{"formula": "triclinic niobium tungsten aluminum nitride (NbW3Al2N6)", "sg": "P1, #1", "xc": "r2SCAN", "density of states within about 0.4 eV of the Fermi level [states/eV per atom]": 0.378}
{"formula": "tetragonal Mg-La-Ga-Al compound MgLaGa2Al", "sg": "I-4m2, #119", "xc": "BLYP", "density of states within about 0.4 eV of the Fermi level [states/eV per atom]": 0.457}
{"formula": "rhombohedral barium tin antimonide (BaSn4Sb2)", "sg": "R-3m, #166", "xc": "r2SCAN", "remark": "doubtful", "density of states within about 0.4 eV of the Fermi level [states/eV per atom]": 0.431}
{"formula": "tetragonal lanthanum cobalt carbide (LaCoC)", "sg": "P4_2/mmc, #131", "case": "neutral missing La atom, 24-atom cell", "xc": "PBEsol", "remark": "doubtful", "density of states within about 0.4 eV of the Fermi level [states/eV per atom]": 0.745}
{"formula": "hexagonal U-Rh-Al compound URhAl", "sg": "P-62m, #189", "case": "Ru-for-Rh substitution (next to 6 Al and 3 U), 16.7% Ru", "xc": "rVV10", "density of states within about 0.4 eV of the Fermi level [states/eV per atom]": 1.549, "spin polarisation near the Fermi level [%]": 47.22, "net spin moment of the cell [μB]": 11.26, "largest spin moment on one atom [μB]": 1.793}
{"formula": "triclinic Hf9Zr3N5F", "sg": "P1, #1", "case": "far pair", "xc": "PBEsol", "density of states within about 0.4 eV of the Fermi level [states/eV per atom]": 0.615}
{"formula": "Sc3NiGa2Al3", "sg": "P31m", "case": "Cd substituting for Ga, 1 in 6", "xc": "r2SCAN", "density of states within about 0.4 eV of the Fermi level [states/eV per atom]": 0.328}
{"formula": "trigonal ordered TaW0.5Mo2.5N4", "sg": "P3m1, #156", "case": "Bi-for-Mo substitution (site 2 of 5), 20% Bi", "xc": "r2SCAN+rVV10", "density of states within about 0.4 eV of the Fermi level [states/eV per atom]": 0.402}